Simulation summary

Compound & Case & Functional & Remark & Highest filled level relative to the vacuum (on the atom's side) [eV] & Lowest empty level relative to the vacuum (on the atom's side) [eV] \\
\hline
isolated Cs atom on suspended single-layer h-BN containing a hexavacancy (one hexagonal ring removed) & adsorption configuration, supercell of 66 atoms excluding the adatom & HSE06+rVV10 on r²SCAN+rVV10 geometries & - & -4.05 & -2.09 \\
single Cd atom on freestanding 1T-PtS$_{2}$ monolayer with two S vacancies at nearest sites on opposite faces & adsorption configuration, supercell of 46 atoms excluding the adatom & HSE06+rVV10 on r²SCAN+rVV10 geometries & - & -5.72 & -4.75 \\
one Sc atom on a free-standing pristine HfS$_{2}$ monolayer with the octahedral 1T structure & adsorption configuration, supercell of 48 atoms excluding the adatom & r²SCAN+rVV10 & the spin state depends on the k-mesh & -4.54 & -4.25 \\